First-principles data

- trigonal GeSb4Te7, point defect Pt_Ge, 1 out of 4: rev-vdW-DF2 substitution energy 0.51 eV
- trigonal MgCd3Hg2Te6 (space group P3m1, trigonal), point defect Ag_Cd (site 1 of 3), 1 out of 9: PET-OMat-S (machine-learned potential) substitution energy 0.93 eV
- monoclinic RbKCuAs (space group P21/m, monoclinic), point defect Ba_Rb, 1 out of 8: DFT (LDA) (remark: doubtful: it includes the strain energy of another functional's geometry) substitution energy -0.01 eV
- MgPt5P (space group P4/mmm), Pb substituting for Mg, 1 in 4: DFT-HSE06 substitution energy 1.96 eV